DFT results

crystal; symmetry; case; theory; result
Ga2AsBi; R3m; (11-20) slab, 6.3 Å film; DFT (LDA); density of states within about 0.2 eV of the Fermi level 0.155 states/eV per atom
B2 ScAg; Pm-3m; -; DFT-PBE; "density of states within about 0.4 eV of the Fermi level 0.996 states/eV per atom; Drude plasma energy (mean over directions) 4.842 eV; resistivity times mean free path, ρλ (mean over directions) 10.62 10⁻¹⁶ Ω m²"